Simulation summary

crystal	case	method	remark	result
a-In-Zn-O (cation ratio In:Zn = 1:2)	Zn atom (bonded to 4 O; 2.46 Å from the defect) at an O vacancy holding one H (charge +1; as H on metal; the missing O was bonded to 4 Zn; nearest metals Zn at 1.9 Å, Zn at 1.9 Å, Zn at 2.0 Å, Zn at 2.5 Å and Zn at 3.5 Å)	r²SCAN	such values missed their lab check; a learned potential made the glass	zinc-67 quadrupolar coupling C_Q -18.1 MHz; quadrupolar asymmetry parameter ηQ 0.71
Ta at the Σ3 (111)[1-10] symmetric tilt grain boundary in bcc W	1.44 solute atoms per nm²	r²SCAN	this method missed its lab check	minimum segregation energy over all sites, relative to the most stable bulk W site (negative if bound) -0.22 eV
AbC AcB-stacked ZrSSe on SnSe2, with ZrSSe ordered S-Zr-Se from the bottom	sites lettered from the bottom, anions in capitals, strained to a common lattice	rev-vdW-DF2	not checked against measurements; sensitive to the choice of valence shells	interlayer gap Δz between the interfacial atomic planes 3.057 Å
cubic Sc2O3	pair made of an O vacancy defect and an Al-on-Sc substitution, charge +2, C1 symmetry	PBEsol at r2SCAN's lattice	the structure may be metastable in r2SCAN	interatomic distance d_Al–O from the defect Al, averaged over 3 adjacent O atoms 1.884 Å
reaction Ru(C2H5)Cp(CO)2* + O* → Ru(C2H4)Cp(CO)2* + OH* on Ru(0001) precovered with 7.5 O per nm²	1.59 nm² cell	optB88-vdW//rev-vdW-DF2	the same calculation in rev-vdW-DF2 missed its lab check on clean surfaces' barriers; an adsorbed state may be short-lived	barrier height from the separately adsorbed reactants 1.92 eV
zinc-blende Si0.5Ge0.5	pair made of a Ge vacancy defect and a B-on-Ge substitution, an ordered alloy, net spin 0 μB at charge -1 and 1 μB at charge -2, in a metastable form at charge -1	DD-r2SCAN	the same atoms are lower as another defect; the spin is unsure; the pair isn't bound at some charges; such values missed their lab check	vertical emission energy for radiative capture of an electron by the defect in charge state -1 0.35 eV; vertical excitation energy from the defect level to the CBM, initial charge state -2 0.67 eV; vertical emission energy for radiative capture of a hole by the defect in charge state -2 0.43 eV; vertical valence-band-to-defect transition energy, initial charge -1 0.74 eV
intermediate of the gas-phase ligand exchange Zr(N(CH3)2)4 + SiH2Cl2 → Zr(N(CH3)2)3Cl + SiH2ClN(CH3)2	singlet, with both the old and the new bonds	PBE0-D3(BJ)//ωB97X-D3(BJ)	not checked against measurements	relative enthalpy at 298 K (vs. separated reactants) -59.5 kJ/mol
adsorbed Cr monomer on clean NiSi(010) (Miller indices referred to the Pnma cell with shortest edge b)	-	r2SCAN+rVV10	this method missed its lab check on metal adatoms; the thin slab distorts; the surface is metastable, as it has a lower form; one such structure, met by chance	E_ads (free-atom reference) after it has entered or rearranged the surface -3.913 eV